Computed values

According to r2SCAN, TaPd₂ in Immm, orthorhombic (+3.6% (001) biaxial strain, out-of-plane dimension fixed) has a lowest zone-center optical phonon frequency (negative if imaginary) of 96.24 cm^-1.
According to rigid-ion Morse (force field), Ba₂Sn₃O₈ in C2/m, monoclinic ((001)-plane biaxial strain: +0.75%) has a lowest zone-center optical phonon frequency (negative if imaginary) of 82.18 cm^-1.
At the r2SCAN level, Cd₃Sn₂S₃Se₂ in R3m, rhombohedral (at 2 gigapascals) shows a lowest zone-center optical phonon frequency (negative if imaginary) of 44.21 cm^-1.
According to HSE06, MnZnSn₂O₆ in R3, rhombohedral has a lowest zone-center optical phonon frequency (negative if imaginary) of 118.7 cm^-1.